| compound | system | theory | remark | energy of the pre-reaction complex relative to the gas-phase molecule and the bare glass [eV] |
|---|---|---|---|---|
| non-crystalline Si4O5N2 | reaction Si-O + HCl → Si-Cl + H-O of one molecule with one Si-O bond, at one 1.62 Å bond picked as typical, with the attacked Si bonded to 3 O and 1 N, and the leaving O to 2 Si at an angle of 124° to the bond | r2SCAN+rVV10 | not checked against measurements; a learned potential made the glass | -0.11 |
| non-crystalline Hf2Si2O5N2 | reaction Si-N + HCl → Si-Cl + H-N of one molecule with one Si-N bond, at one 1.72 Å bond picked as typical, with the attacked Si bonded to 2 O and 2 N, and the leaving N to 3 Si at angles of 109° and 128° to the bond | rev-vdW-DF2 on r2SCAN+rVV10 geometries | not checked against measurements; a learned potential made the glass; other bonds change too; the search is unsure in glasses with a metal | 1.93 |
| densified a-SiO2 | reaction Si-O + NH3 → Si-NH2 + H-O of one molecule with one Si-O bond, at one 1.61 Å bond picked as typical, with the attacked Si bonded to 4 O, and the leaving O to 2 Si at an angle of 148° to the bond | PBE0-D3(BJ) on r2SCAN+rVV10 geometries | not checked against measurements; the glass is a bond-switching model | -0.10 |
| porous carbon-doped oxide (SiCOH) with a methyl-to-silicon ratio of 2:3 (Si27C18O45H54 supercell) | reaction Si-CH3 + HBr → Si-Br + CH4 of one molecule with one Si-CH3 bond, at one 1.84 Å bond picked as typical, with the attacked Si bonded to 3 O and 1 C, and the leaving C to 3 H and 1 Si at angles of 110°, 110° and 112° to the bond | PBE0-D3(BJ) on r2SCAN+rVV10 geometries | not checked against measurements; the glass is a bond-switching model | -0.35 |
| non-crystalline La2O3 | reaction La-O + H2 → La-H + H-O of one molecule with one La-O bond, at one 2.31 Å bond picked as typical, with the attacked La bonded to 5 O, and the leaving O to 4 La at angles of 98°, 103° and 124° to the bond | rev-vdW-DF2 on r2SCAN+rVV10 geometries | not checked against measurements; a learned potential made the glass; other bonds change too; the search is unsure in glasses with a metal | 0.63 |
| non-crystalline Al3O3N | reaction Al-N + H2 → Al-H + H-N of one molecule with one Al-N bond, at one 1.93 Å bond picked for a low product, with the attacked Al bonded to 2 O and 2 N, and the leaving N to 4 Al at angles of 100°, 107° and 107° to the bond | PBE0-D3(BJ) on r2SCAN+rVV10 geometries | not checked against measurements; a learned potential made the glass; other bonds change too; the search is unsure in glasses with a metal | 1.16 |
| non-crystalline Y2Si2O7 | reaction Si-O + NH3 → Si-NH2 + H-O of one molecule with one Si-O bond, at one 1.61 Å bond picked for a low transition state, with the attacked Si bonded to 4 O, and the leaving O to 1 Si and 2 Y at angles of 88° and 141° to the bond | r2SCAN+rVV10 | not checked against measurements; a learned potential made the glass; other bonds change too; the search is unsure in glasses with a metal | -0.82 |
| amorphous Ta3N5 | reaction Ta-N + H2 → Ta-H + H-N of one molecule with one Ta-N bond, at one 2.01 Å bond picked as typical, with the attacked Ta bonded to 6 N, and the leaving N to 4 Ta at angles of 87°, 94° and 152° to the bond | PBE0-D3(BJ) on r2SCAN+rVV10 geometries | not checked against measurements; a learned potential made the glass; the search is unsure in glasses with a metal | 0.21 |
| a-SiC:H (42 at.% H, Si40C44H60) | reaction Si-CH3 + H2S → Si-SH + CH4 of one molecule with one Si-CH3 bond, at one 1.89 Å bond picked as typical, with the attacked Si bonded to 4 C, and the leaving C to 3 H and 1 Si at angles of 111°, 111° and 112° to the bond | rev-vdW-DF2 on r2SCAN+rVV10 geometries | not checked against measurements; the glass is a bond-switching model | 0.86 |
| non-crystalline La2Si2O7 | reaction Si-O + HCl → Si-Cl + H-O of one molecule with one Si-O bond, at one 1.69 Å bond picked as typical, with the attacked Si bonded to 4 O, and the leaving O to 2 Si and 1 La at angles of 90° and 135° to the bond | PBE0-D3(BJ) on r2SCAN+rVV10 geometries | not checked against measurements; a learned potential made the glass; other bonds change too; the search is unsure in glasses with a metal; includes a lasting rearrangement of the glass | 3.26 |
| non-crystalline WO3 | reaction W-O + H2S → W-SH + H-O of one molecule with one W-O bond, at one 2.02 Å bond picked as typical, with the attacked W bonded to 5 O, and the leaving O to 2 W at an angle of 170° to the bond | r2SCAN on r2SCAN+rVV10 geometries | not checked against measurements; a learned potential made the glass; other bonds change too; its cells are open ones, with large voids; the search is unsure in glasses with a metal | -0.51 |
| non-crystalline CaMgSi2O6 | reaction Ca-O + H2 → Ca-H + H-O of one molecule with one Ca-O bond, at one 2.47 Å bond picked as typical, with the attacked Ca bonded to 5 O, and the leaving O to 1 Si, 2 Mg and 1 Ca at angles of 92°, 97° and 117° to the bond | PBE0-D3(BJ) on r2SCAN+rVV10 geometries | not checked against measurements; a learned potential made the glass; the search is unsure in glasses with a metal; includes a lasting rearrangement of the glass | -0.05 |
| non-crystalline GeSe | reaction Ge-Ge + H2 → Ge-H + H-Ge of one molecule with one Ge-Ge bond, at one 2.5 Å bond picked for a low product, with the attacked Ge bonded to 3 Se and 1 Ge, and the leaving Ge to 4 Ge at angles of 82°, 107° and 112° to the bond | r2SCAN on r2SCAN+rVV10 geometries | not checked against measurements; a learned potential made the glass | 0.48 |
| amorphous Si:H at 10 at.% H concentration (cell composition H12Si108) | reaction Si-H + HCl → Si-Cl + H2 of one molecule with one Si-H bond, at one 1.5 Å bond picked for a low product, with the attacked Si bonded to 1 H and 3 Si, and the leaving H to 1 Si | r2SCAN+rVV10 | not checked against measurements; a learned potential made the glass; some cells of the glass have a lower form | 0.17 |
| a-SiOₓ (x = 1.5, Si44O66 model) | reaction Si-Si + HCl → Si-Cl + H-Si of one molecule with one Si-Si bond, at one 2.33 Å bond picked as typical, with the attacked Si bonded to 3 O and 1 Si, and the leaving Si to 1 O and 3 Si at angles of 104°, 108° and 114° to the bond | r2SCAN+rVV10 | not checked against measurements; the glass is a bond-switching model | -0.23 |
| amorphous MgSiO3 | reaction Si-O + H2 → Si-H + H-O of one molecule with one Si-O bond, at one 1.62 Å bond picked for a low product, with the attacked Si bonded to 4 O, and the leaving O to 1 Si and 2 Mg at angles of 91° and 170° to the bond | rev-vdW-DF2 on r2SCAN+rVV10 geometries | not checked against measurements; a learned potential made the glass; other bonds change too; the search is unsure in glasses with a metal | 0.56 |